DFT results

* SrCu, (11-20)-oriented film, around 8 Å in thickness: DFT-LDA average DOS within approximately ±0.2 eV of the Fermi level 0.529 states/eV per atom